DFT results

1. Bi3YO4S2 (space group Cm): HSE06 theoretical VBM–CBM gap 2.47 eV
2. stannite ZnCu2SiSe4: r2SCAN+rVV10 theoretical VBM–CBM gap 0.82 eV; vs experimental value: ZnCu2SiSe4 (wurtz-stannite, Pmn21): band gap 2.2 eV (indirect, E parallel to c, extrapolated to 0 K)
3. AlCuGeSe4 (space group I-4): r2SCANh theoretical VBM–CBM gap 2.05 eV; vs experimental value: AlCuGeSe4 (tetragonal): band gap 2.25 eV
4. ScMgH4 (space group P4/mmm): r²SCAN theoretical VBM–CBM gap 0.00 eV
5. FeLi2O3 (space group Cmc21): r2SCAN+U theoretical VBM–CBM gap 0.65 eV
6. I-phase MoCu2S4: DD-r2SCANH with spin-orbit coupling theoretical VBM–CBM gap 2.07 eV
7. Al2NiY (space group Cmcm): r²SCAN theoretical VBM–CBM gap 0.00 eV
8. CrY2Te4 (space group P2/m): PBE theoretical VBM–CBM gap 0.00 eV